{"formula": "diamond cubic Si", "sg": "Fd-3m", "case": "Sb on Si's site next to Te on Si's site, net spin 1 μB at charge +2 and 0 μB at charge +1", "xc": "DD-r2SCAN", "remark": "it has rearranged away from the named sites; the pair isn't bound at some charges; one vibration describes it poorly; such values missed their lab check", "Huang Rhys factor (charge +2, from the geometry of charge +1)": 65, "effective phonon energy (charge +2, along the +2/+1 configuration coordinate) [meV]": 8, "Huang Rhys factor (charge +1, from the geometry of charge +2)": 26, "effective phonon energy (charge +1, along the +2/+1 configuration coordinate) [meV]": 10}
{"formula": "monoclinic ZrO2", "sg": "P21/c", "case": "Cd on Zr's site, net spin 0 μB at charge 0 and 1 μB at charge -1", "xc": "DD-r2SCAN", "remark": "a lower electronic state was found; one charge is never the lowest (negative U); one vibration describes it poorly; such values missed their lab check", "Huang Rhys factor (charge 0, from the geometry of charge -1)": 30, "effective phonon energy (charge 0, along the 0/-1 configuration coordinate) [meV]": 86, "effective phonon energy (charge -1, along the 0/-1 configuration coordinate) [meV]": 30}